Calculated properties

Cl/Si(001)-(2×1) with rebonded SB-type steps, reaction GeH2(g) + Cl* → GeH2Cl* (insertion in a surface bond) at a surface Si atom that is rebonded to a step, A = 4.73 nm² per surface cell / RPBE//r2SCAN+rVV10 (remark: not checked against measurements) / pre-reaction adsorption energy, negative when bound -0.48 eV / E_rxn (product vs. separated reactants) -1.33 eV
alpha-Al2O3 (R-3c), yttrium incorporated on the aluminum sublattice (YAl) / DD-RSH-CAM (remark: the host's gap may be too wide; the carriers may be the host's own) / (0/+) thermodynamic transition level above the valence band edge 1.69 eV / (0/+) thermodynamic transition level below the conduction band edge 8.29 eV / (2-/0) thermodynamic transition level above the valence band edge 9.50 eV / (2-/0) thermodynamic transition level below the conduction band edge 0.48 eV
wz-GaN with a cation-site Sc concentration of 33.3%, (0001) monodomain film, in-plane biaxial strain 0%, a single quasi-random Ga32Sc16N48 configuration / r2SCAN meta-GGA (remark: not checked against measurements) / C11 285 GPa / C12 138 GPa / C13 121 GPa / C33 236 GPa / C44 78 GPa
Re2Al (I4/mmm), interstitial Al / LAK + defect scattering theory (remark: not checked against measurements; a host atom left its site as it relaxed; spin-orbit coupling would change it) / Tr(Δρ_0)/(3c) (c → 0) 23.8 μΩ cm per at.%
amorphous In-Ga-Zn oxide (In:Ga:Zn = 4:2:3), O atom (bonded to 3 In; 3.61 Å from the defect) at interstitial H (charge -1; as H on metal; nearest metals Zn at 1.7 Å, In at 2.0 Å, Ga at 2.5 Å, Zn at 3.0 Å and In at 3.1 Å) / r2SCAN meta-GGA (remark: not checked against measurements; a learned potential made the glass; usually not the lowest form at this charge; includes a lasting rearrangement of the glass; without the cell's charged background, about 0.2 eV higher per unit of positive charge; with the core hole its sign may differ) / initial-state O 1s core-level binding energy shift relative to the O average in the defect-free film -0.27 eV / initial-state ΔBE(O 1s) vs. the same atom without the defect -0.02 eV
free-standing (011) slab of polar orthorhombic (Pca21) Hf0.5Zr0.5O2 with 8 cation layers, P along c, Hf and Zr ordered on alternate planes, 1×2 in-plane supercell, transfer of 1 O²⁻ per 75 Å² from the negative side to the positive side / LDA on r2SCAN+rVV10 geometries (remark: not checked against measurements) / γ_surf (mean of both faces) 1.8 J/m² / excess energy over the monoclinic bulk crystal (space group P21/c) 562.6 meV per cation / ΔE_bulk of the parent phase relative to the m-phase (P21/c) 43.3 meV per cation / vacuum level difference between the polar faces (positive minus negative) -0.17 eV
H_i in a-InGaZnO4 (quench rate 270 K/ps), averaged across sites / DD-PBE0 + transition-state theory with r2SCAN prefactors (remark: a learned potential made the glass; not checked against measurements) / log₁₀ Γ (Γ in s⁻¹), minimum-barrier O-to-O proton hop, charge +1, T = 100 °C 4.8 / log₁₀ Γ (Γ in s⁻¹), minimum-barrier O-to-O proton hop, charge +1, T = 250 °C 7.2 / log₁₀ Γ (Γ in s⁻¹), minimum-barrier O-to-O proton hop, charge +1, T = 400 °C 8.5
low-cristobalite SiO2(101) with 4.9 single silanol groups per square nanometre, reaction W(CO)6 → W(CO)5* + CO (neutral ligand's displacement), A = 1.63 nm² per surface cell / ωB97M-V//r2SCAN+rVV10 (remark: not checked against measurements) / E_a from the adsorbed state 1.56 eV / E_TS relative to separated reactants 0.98 eV / reverse barrier from the adsorbed products 0.82 eV / overall energy barrier including desorption (largest rise from any state to a later one) 1.56 eV
reaction SiCl2* → SiCl* + Cl* on Ni/Si-terminated NiSi(111) precovered with 3.5 Cl per nm², in-plane cell area 1.16 nm² / RPBE//rev-vdW-DF2 (remark: not checked against measurements) / energy change of the surface reaction, each species adsorbed on its own -0.58 eV
a-InGaZnO (In:Ga:Zn = 1:3:2), In atom (neighbours O at 2.04, 2.10, 2.14, 2.15 and 2.23 Å; nearest metal Ga at 3.01 Å; 4.62 Å from the defect) at an O vacancy (charge +1; the missing O was bonded to 1 In and 2 Ga; nearest metals Ga at 1.8 Å, Ga at 1.8 Å, In at 2.5 Å, Ga at 3.0 Å and Zn at 3.2 Å) / LAK on r2SCAN geometries (remark: not checked against measurements; a learned potential made the glass; the isotropic part lacks core polarization; this form is never the stable one in HSE06) / isotropic part of the ¹¹⁵In hyperfine tensor 26.6 MHz / smallest-magnitude eigenvalue of the In-115 hyperfine matrix 25.2 MHz / ¹¹⁵In hyperfine coupling tensor principal component (intermediate in magnitude) 25.4 MHz / ¹¹⁵In hyperfine interaction along the principal axis of strongest coupling 29.2 MHz
interstitial O at the coincidence interface of B20 CoSi(001) with TiN(001), one impurity atom per 0.77 nm², near-coincidence match of 4:9 surface cells, in-plane rotation 0°, misfit accommodated by straining TiN -2.4% and -2.4% / DFT (PBEsol) (remark: the same calculation in r2SCAN missed its lab check; an idealized interface, with no sites tried inside the TiN; the interface was relaxed in a higher electronic state) / ΔW_sep per solute atom (Rice-Wang), solute on the TiN fracture surface, negative for embrittlement -0.52 eV
reaction tmm* → CH2CCH2* + CH2* on Cu(111), tmm: trimethylenemethane / r2SCAN+rVV10//rev-vdW-DF2 (remark: the same calculation in rev-vdW-DF2 missed its lab check; the saddle has no imaginary mode on a rigid slab) / energy barrier for the surface reaction from the adsorbed initial state 1.95 eV
CH2NH on Al/Sc-terminated Al3Sc(111) / detailed balance with unit sticking on rev-vdW-DF2 (remark: this method missed its lab check on binding energies) / log10 of the thermal desorption rate constant k_des in s⁻¹ at 200 °C -4.3 / log10 of the thermal desorption rate constant k_des in s⁻¹ at 300 °C -0.5 / log10 of the thermal desorption rate constant k_des in s⁻¹ at 400 °C 2.1
gas-phase reaction Ti(C5Me5)(OMe)3 + HF → Ti(C5Me5)F(OMe)2 + MeOH / transition-state theory on ωB97M(2)//PBE0-D3(BJ) (remark: not checked against measurements; the reactants first form a complex; the barrier from the reactants' complex may be much higher) / base-10 logarithm of the per-molecule reaction rate in s⁻¹ at 200 °C and p(co-reactant) = 100 Pa 4.3 / base-10 logarithm of the per-molecule reaction rate in s⁻¹ at 300 °C and p(co-reactant) = 100 Pa 3.9 / base-10 logarithm of the per-molecule reaction rate in s⁻¹ at 400 °C and p(co-reactant) = 100 Pa 3.6
amorphous HfO2 between TiN(001) electrodes with 5.2 more O per nm², added Al atom (bonded to 5 O at 1.76 to 1.92 Å; 3.1 Å into the amorphous HfO2 from the electrode's outer plane) at Al on Hf's site (3.1 Å into the amorphous HfO2 from the electrode's outer plane) in a stack / PBEsol ΔSCF on r2SCAN geometries (remark: atoms' shifts narrowly missed their lab check; one small model of the interface; the stack has a lower, rebuilt form; includes a wider rearrangement of the stack; the oxide's binding energies are probably too high) / XPS binding energy of Al 2p with respect to the Fermi level, calibrated to a single experimental line 73.96 eV
EI fragmentation SnH2(SiH3) + e⁻ → [SiH3]⁺ + SnH2 + 2e⁻ (gas phase) / CCSD(T)//ωB97X-D3(BJ) (remark: not checked against measurements) / thermochemical threshold at 0 K 9.80 eV
N_O in amorphous Ga-Zn oxide (Ga:Zn = 5:1), at an O site with original Ga–O bond lengths of 1.87, 1.93 and 1.95 Å, E_F at the CBM, referenced to ½N2 and ½O2 / HISS (remark: a learned potential made the glass; not checked against measurements, and a related check on crystals missed; a single hole may be bound too weakly; one site in one model) / E_form, charge state 0 4.79 eV
Hf(NMe2)4 adsorbed on bare bixbyite In2O3(111), intact molecule, surface coverage 0.56 nm^-2 / r2SCAN+rVV10 (remark: not checked against measurements) / adsorption energy (negative if bound) -3.36 eV
isolated system of one neutral oxygen atom and one neutral cadmium atom, zero of energy at infinitely separated atoms, lowest electronic state obtained / scalar-relativistic LDA (remark: not checked against measurements) / interaction energy at a separation of 1.1 Å 30.96 eV / interaction energy at a separation of 1.2 Å 17.55 eV / interaction energy at a separation of 1.3 Å 9.139 eV / interaction energy at a separation of 1.4 Å 3.948 eV / interaction energy at a separation of 1.5 Å 0.843 eV / interaction energy at a separation of 1.6 Å -0.912 eV
gas-phase ion-pair formation e⁻ + Hdmap → (CH3)2NCH2CHCH3⁺ (rearranged) + OH⁻ + e⁻, parent molecule: 1-dimethylamino-2-propanol / ωB97M-V//ωB97X-D3(BJ) (remark: not checked against measurements) / thermochemical threshold at 0 K 7.19 eV
m-HfO2, iridium incorporated on the hafnium sublattice (IrHf), net spin moment: 0 μB for charge -1, 1 μB for charge -2 / HISS (remark: a lower electronic state was found; one charge is never the lowest (negative U); the host also self-traps holes; such values missed their lab check) / vertical PL energy, valence band hole captured by the defect at q = -2 2.12 eV
isolated system of one neutral potassium atom and one neutral ruthenium atom, zero of energy at infinitely separated atoms, lowest electronic state obtained / scalar-relativistic MP2 (remark: not checked against measurements) / interaction energy at a separation of 1.3 Å 29.35 eV / interaction energy at a separation of 1.4 Å 18.47 eV / interaction energy at a separation of 1.5 Å 11.11 eV / interaction energy at a separation of 1.6 Å 6.460 eV / interaction energy at a separation of 2 Å 0.951 eV / interaction energy at a separation of 2.2 Å 0.124 eV
a-InGaZnO (In:Ga:Zn = 5:1:6), Ga atom (bonded to 4 O; 3.79 Å from the defect) at interstitial H (charge +1; as a hydroxyl; nearest metals In at 2.6 Å, In at 2.6 Å, In at 2.7 Å, In at 2.8 Å and Zn at 3.5 Å) / r2SCAN meta-GGA (remark: such values missed their lab check; a learned potential made the glass; includes a lasting rearrangement of the glass) / gallium-71 quadrupolar coupling C_Q 12.6 MHz / EFG tensor asymmetry 0.80
gas-phase dissociative electron attachment e⁻ + 1-C6H12 → nPr⁻ + allyl, parent molecule: 1-hexene, allyl: allyl radical / CCSD(T)//ωB97X-D3(BJ) (remark: not checked against measurements) / thermochemical threshold at 0 K 3.19 eV